First-principles data

## InGaZnO₄ in the amorphous state, O atom (bonded to 2 In and 1 Ga; 3.61 Å from the defect) at an O vacancy (charge 0; the missing O was bonded to 3 In; nearest metals In at 1.7 Å, In at 1.8 Å, In at 2.1 Å, Zn at 3.1 Å and In at 3.2 Å)
LAK on r2SCAN geometries results
remark: such values missed their lab check; a learned potential made the glass
quadrupole coupling C_Q of ¹⁷O: 2.48 MHz